Simulation summary

According to DFT-r2SCAN, a neutral fluorine vacancy defect (Vac_F) in SrSbF₅ [No. 57] (site 4d at 0.08 0.21 0.25, F-rich) has an unrelaxed E_form of 5.38 eV and a Δμ_tot of 1 μB.

At the DFT-r2SCAN level, a neutral Fe vacancy in D019 Fe3Ge [P63/mmc] (Fe-rich) shows an unrelaxed E_form of 1.06 eV and a Δμ_tot of -1.9 μB.